Simulation summary

## Pbca PdS2(001) on Fd-3m Si(100)
r2SCAN+rVV10 with HSE06 band edges results
valence band offset ΔE$_{v}$ (positive if lower in Si): -0.193 eV
conduction band offset ΔE$_{c}$ (positive if lower in Si): -0.403 eV

## tetragonal SnO (001)/cubic CuBr (110) interface
r2SCAN+rVV10 with HSE06 band edges results
valence band offset ΔE$_{v}$ (positive if lower in CuBr): 0.556 eV
conduction band offset ΔE$_{c}$ (positive if lower in CuBr): -1.39 eV

## rhombohedral Sr$_{3}$P$_{2}$O$_{8}$ (01-15)/trigonal SrZn$_{2}$As$_{2}$ (10-11) interface
r2SCAN+rVV10 with HSE06 band edges results
valence band offset ΔE$_{v}$ (positive if lower in SrZn$_{2}$As$_{2}$): -4.51 eV
conduction band offset ΔE$_{c}$ (positive if lower in SrZn$_{2}$As$_{2}$): 1.93 eV

## cubic GaN (110)/orthorhombic YCrO$_{3}$ (001) interface
r2SCAN+rVV10 with HSE06 band edges results
valence band offset ΔE$_{v}$ (positive if lower in YCrO$_{3}$): 0.657 eV
conduction band offset ΔE$_{c}$ (positive if lower in YCrO$_{3}$): -0.771 eV

## cubic K$_{2}$O (111)/cubic Li$_{2}$Te (111) interface
r2SCAN+rVV10 with HSE06 band edges results
valence band offset ΔE$_{v}$ (positive if lower in Li$_{2}$Te): -0.862 eV
conduction band offset ΔE$_{c}$ (positive if lower in Li$_{2}$Te): -0.567 eV

## cubic BaSe (100)/hexagonal MoSe$_{2}$ (0001) interface
r2SCAN+rVV10 with HSE06 band edges results
valence band offset ΔE$_{v}$ (positive if lower in MoSe$_{2}$): 0.102 eV
conduction band offset ΔE$_{c}$ (positive if lower in MoSe$_{2}$): 1.37 eV

## orthorhombic TcP$_{3}$ (100)/tetragonal MgF$_{2}$ (110) interface
r2SCAN+rVV10 with HSE06 band edges results
valence band offset ΔE$_{v}$ (positive if lower in MgF$_{2}$): 5.81 eV
conduction band offset ΔE$_{c}$ (positive if lower in MgF$_{2}$): -2.87 eV

## F-43m BeSe(110) on I41/amd BaCu2O2(100)
r2SCAN+rVV10 with HSE06 band edges results
valence band offset ΔE$_{v}$ (positive if lower in BaCu$_{2}$O$_{2}$): -2.18 eV
conduction band offset ΔE$_{c}$ (positive if lower in BaCu$_{2}$O$_{2}$): -1.43 eV

## rhombohedral RbLaSe$_{2}$ (0001)/trigonal CaI$_{2}$ (0001) interface
r2SCAN+rVV10 with HSE06 band edges results
valence band offset ΔE$_{v}$ (positive if lower in CaI$_{2}$): 3.69 eV
conduction band offset ΔE$_{c}$ (positive if lower in CaI$_{2}$): 2.28 eV

## tetragonal CuGaS$_{2}$ (101)/cubic La$_{2}$O$_{3}$ (110) interface
r2SCAN+rVV10 with HSE06 band edges results
valence band offset ΔE$_{v}$ (positive if lower in La$_{2}$O$_{3}$): 1.24 eV
conduction band offset ΔE$_{c}$ (positive if lower in La$_{2}$O$_{3}$): -1.49 eV

## Cmcm La3TaO7(110) on R-3m Bi2GeTe4(0001)
r2SCAN+rVV10 with HSE06 band edges results
valence band offset ΔE$_{v}$ (positive if lower in Bi$_{2}$GeTe$_{4}$): -0.856 eV
conduction band offset ΔE$_{c}$ (positive if lower in Bi$_{2}$GeTe$_{4}$): 3.73 eV

## P63/mmc LaSeF(10-14) on P4/nmm BaHCl(001), fit 3
r2SCAN+rVV10 with HSE06 band edges results
valence band offset ΔE$_{v}$ (positive if lower in BaHCl): 0.811 eV
conduction band offset ΔE$_{c}$ (positive if lower in BaHCl): -1.17 eV

## orthorhombic CsS (101)/cubic InP (110) interface
r2SCAN+rVV10 with HSE06 band edges results
valence band offset ΔE$_{v}$ (positive if lower in InP): -1.08 eV
conduction band offset ΔE$_{c}$ (positive if lower in InP): 0.241 eV

## chalcopyrite-type CuPN$_{2}$ (101)/tetragonal Ca$_{4}$As$_{2}$O (001) interface
r2SCAN+rVV10 with HSE06 band edges results
valence band offset ΔE$_{v}$ (positive if lower in Ca$_{4}$As$_{2}$O): -1.11 eV
conduction band offset ΔE$_{c}$ (positive if lower in Ca$_{4}$As$_{2}$O): 0.318 eV

## hexagonal MgTe (11-20)/cubic CaO (100) interface
r2SCAN+rVV10 with HSE06 band edges results
valence band offset ΔE$_{v}$ (positive if lower in CaO): 2.03 eV
conduction band offset ΔE$_{c}$ (positive if lower in CaO): -0.173 eV

## triclinic HfZrO$_{4}$ (110) [baddeleyite (110)]/cubic SrSe (100) interface
r2SCAN+rVV10 with HSE06 band edges results
valence band offset ΔE$_{v}$ (positive if lower in SrSe): -2.27 eV
conduction band offset ΔE$_{c}$ (positive if lower in SrSe): 0.159 eV